First-principles data

Within r2SCAN+rVV10, HfCl4 adsorbed on a full inhibitor layer of butanoic acid (bound by nPrCOOH → C4H7O2* + ½ H2; 6.1 per nm²) on bare Cu(111) surface (1.48 nm² cell) (remark: not checked against measurements) is found to have a molecular adsorption energy (negative if bound) of -0.36 eV.
Within r2SCAN+rVV10, HfCl4 adsorbed on a full inhibitor layer of butylphosphonic acid (bound by BuPO3H2 + OH* → PC4H10O3* + H2O; 1.4 per nm²) on native oxide of tungsten, modeled as amorphous WO3 with 4.1 OH per nm² (1.46 nm² cell) (remark: not checked against measurements; one patch of a glass that a learned potential made; the adsorbed precursor has a lower state, perhaps behind a barrier) is found to have a molecular adsorption energy (negative if bound) of -1.20 eV.
Within optB88-vdW//r2SCAN+rVV10, Mo(CO)6 adsorbed on a full inhibitor layer of aniline (bound by aniline → C6H6N* + ½ H2; 4.5 per nm²) on clean (100) surface of TiN (1.78 nm² cell) (remark: not checked against measurements) is found to have a molecular adsorption energy (negative if bound) of -0.42 eV.
Within optB88-vdW//r2SCAN+rVV10, bis(ethylcyclopentadienyl)ruthenium adsorbed on a full inhibitor layer of (tert-butyl)(dimethylamino)dimethylsilane (bound by SiMe2(tBu)(NMe2) → SiC8H20N* + ½ H2; 1.9 per nm²), less one molecule per cell, on bare Ru(0001) surface (1.57 nm² cell) (remark: not checked against measurements; the inhibitors move aside, over an unknown barrier) is found to have a molecular adsorption energy (negative if bound) of -1.52 eV.
Within r2SCAN+rVV10, tetrakis(dimethylamido)hafnium adsorbed on a full inhibitor layer of benzenethiol (bound by PhSH → C6H5S* + ½ H2; 2.0 per nm²), less one molecule per cell, on bare W(110) surface (1.48 nm² cell) (remark: not checked against measurements) is found to have a molecular adsorption energy (negative if bound) of -2.33 eV.
Within rev-vdW-DF2//r2SCAN+rVV10, tetrakis(ethylmethylamido)hafnium adsorbed on SiO2(101) (α-cristobalite, 4.9 surface Cl/nm²) (1.63 nm² cell) (remark: not checked against measurements) is found to have a molecular adsorption energy (negative if bound) of -0.64 eV.
Within ωB97M-V//r2SCAN+rVV10, H2 adsorbed on β-Si3N4(0001) with 6.0 OH and 6.0 NH per nm², carrying the product of O-H* + MoCp2H2 → O-MoH(C5H5)2* + H2 (1.50 nm² cell) (remark: not checked against measurements; the slab has a lower form) is found to have a molecular adsorption energy (negative if bound) of -0.09 eV.
Within optB88-vdW//r2SCAN+rVV10, H2 adsorbed on a full inhibitor layer of butanethiol (bound by BuSH → C4H9S* + ½ H2; 5.4 per nm²) on bare Pt(111) surface (1.67 nm² cell) (remark: r2SCAN+rVV10 missed its lab check on layers' densities and losses; the reference surface relaxed to a lower form) is found to have a molecular adsorption energy (negative if bound) of -0.05 eV.